Simulation summary

According to HSE06 hybrid DFT, trigonal V₂AlBa₂F₁₁ (P3₂) has a sizes of the largest moments within atomic spheres (V) of 2.23 μB. At the HSE06 hybrid DFT level, rhombohedral CuLiF₂ (R-3m) shows a calculated least direct gap of 4.65 eV and a calculated band gap with spin-orbit coupling of 3.61 eV. At the HSE06 hybrid DFT level, CsAs (P-62m) shows a calculated least direct gap of 1.28 eV and a calculated band gap with spin-orbit coupling of 1.20 eV. According to r2SCAN meta-GGA, monoclinic SnGaPt₂ (P2₁/m) has a plasma frequency of 6.55 eV, a rms Fermi velocity of 9.90 ×10⁵ m/s, a resistivity times mean free path of 11.8 ×10⁻¹⁶ Ω m², a lowest plasma frequency of 5.43 eV, a highest plasma frequency of 7.56 eV and a resistivity times mean free path along best axis of 9.09 ×10⁻¹⁶ Ω m². According to r2SCAN+U+rVV10, monoclinic MnH₂Cl₆ (C2/c) has a volume of 21.4 Å³ per atom. At the r2SCAN meta-GGA level, tetragonal ZnPt₃Ni₂ (P4/mmm) shows a states at the Fermi level of 0.75 per eV per atom. At the HSE06 hybrid DFT level, CsGdCdSe3 (Cmcm) shows a calculated band gap of 3.11 eV. As measured, CsGdCdSe3 (Cmcm) has a band gap of 2.54 eV (single crystal, (001) face). At the r2SCAN+U level, orthorhombic Pu₂CoZnO₈ (Cmmm) shows an energy above hull of 166 meV/atom and a density of 8.38 g/cm³.